crystal  space group  case  theory  remark  result
orthorhombic BiCuS4Zr  #74  -  HSE06  -  calculated minimum vertical band gap 1.178 eV; hole eff. mass (directional harmonic avg.) 0.332 m₀
trigonal Pb3S4Se2Sn3  #156  uniaxially strained by -1% along [0001]  r²SCAN  without LO-TO splitting  highest-frequency Γ mode without LO–TO splitting 234 1/cm
orthorhombic Ni5Ta  #65  -  HSE12s  -  lowest q = 0 optical phonon frequency ν_opt (minus sign if imaginary) 138.1 1/cm
tetragonal AlInLa2  #123  -  GGA-PBEsol  -  mean atomic volume 28 A^3/atom
monoclinic Hf3NbSi4TaTi  #6  -  r²SCAN  -  mean atomic volume 17 A^3/atom
tetragonal Ti4WZn3  #123  -  PET-OMat-S (machine-learned potential)  -  Voigt–Reuss–Hill shear modulus 49.72 GPa; polycrystalline Young's modulus (Hill) 130.9 GPa; C11 162.5 GPa; C12 111.0 GPa; C13 96.87 GPa; C33 140.6 GPa
monoclinic InPdPt  #12  -  LDA  -  density of electronic states g(E) within roughly 0.2 eV on either side of the Fermi level 0.332 states/eV per atom
CsZnAgSe2  Cmme  -  DSH  -  calculated band gap 3.5 eV
MgSn2  P-62m  -  r²SCAN  -  mean atomic volume 25 A^3/atom
rhombohedral BaO8Pd4  #166  -  r2SCAN-L  doubtful: a missing or small moment may come from starting with too little spin, or none  density of electronic states g(E) within roughly 0.4 eV on either side of the Fermi level 0.830 states/eV per atom
SnSi7C8  P-4m2  -  r2SCAN+rVV10  -  mean atomic volume 11 A^3/atom
orthorhombic VW  #38  -  HSEsol  -  calculated band gap 0.0 eV